| crystal | space group | functional | formation energy [eV/atom] | measured |
|---|---|---|---|---|
| GaZnSe2 | Pmn2_1 | r2SCAN+rVV10 | -0.72 | - |
| ZrCu3O4 | P-1 | r²SCAN | -1.72 | - |
| FeMn2LuSr2O9 | P-3c1 | r2SCAN+U | -2.61 | - |
| Nb2FeO7 | Cmmm | r2SCAN+U+rVV10 | -2.33 | - |
| In3ScSe6 | I4_1/amd | r2SCAN+rVV10 | -0.97 | - |
| MgAg2I4 | I-42m | r²SCAN | -0.69 | - |
| PaFe2Al | Fm-3m | r²SCAN | -0.04 | - |
| Ga2ZnGeN4 | Pc | r²SCAN | -0.49 | - |
| K2TiO3 (potassium metatitanate) | Cmcm | r2SCAN+rVV10 | -2.70 | formation enthalpy = -1610 kJ/mol, or -2.781 eV/atom |
| TaTi2GaO8 | Pc | r2SCANh | -3.03 | - |
| Mn3Nb5 | Im-3m | r²SCAN | 0.09 | - |
| Be7B2C3 | R3m | r²SCAN | -0.10 | - |
| SiAs2Se7 | P1 | r2SCAN+rVV10 | -0.15 | - |
| Sc2MgSiSe6 | P-1 | r2SCAN+rVV10 | -1.36 | - |
| PtSi3 | P-3m1 | r²SCAN | -0.33 | - |
| GeBO3 | C2 | r²SCAN | -1.98 | - |
| SnGd2O5 | R3m | r2SCAN+rVV10 | -3.13 | - |
| NbAlO3 | P6_3/mmc | r²SCAN | -2.84 | - |
| CoMn2Y | Cmcm | r²SCAN | 0.01 | - |
| Zn3Mn2Sb4 | Pm | r2SCAN+rVV10 | -0.07 | - |
| BaLiP | P6_3/mmc | HSEsol | -1.06 | - |
| NiAlAsSe | P-3m1 | r2SCAN+rVV10 | -0.43 | - |
| CoZnSr2O4 | Cmc2_1 | r2SCAN+U | -2.18 | - |
| Mn5TeCl9 | P21/c | r2SCAN+rVV10 | -1.51 | - |